{"compound": "C10H7ClN4", "space_group": "#2", "method": "r2SCAN+rVV10", "mean C Bader volume [Å³]": 9.4, "mean H Bader volume [Å³]": 5.9, "mean N Bader volume [Å³]": 13.5, "mean Cl Bader volume [Å³]": 29.9}